Calculations on Bi1 In1 S2 in Cmcm with the RPA on formation and cohesion (on r²SCAN's orbitals) (remark: from fcc In) yield a compound formation energy from RPA total energies of -0.372 eV/atom.
Calculations on Br3 Cu2 Rb1 in Cmcm with DD-r²SCANH with spin-orbit coupling yield a smallest vertical gap relative to the band gap Eg, both from DD-r2SCANH of 0.00 eV.